Simulation summary

rhombohedral ordered ZnSn<sub>0.5</sub>Ge<sub>0.5</sub>O<sub>3</sub> (R3) ((0001) biaxial strain, ε = +2%) was studied in GGA-PBE, where its strain normal to the (0001) plane equals -1.380 %.
rhombohedral Sn<sub>2</sub>NiPtHf<sub>2</sub> (R3m) ((0001) biaxial strain, ε = -1.5%) was studied in GGA-PBEsol, where its strain normal to the (0001) plane equals 1.173 %.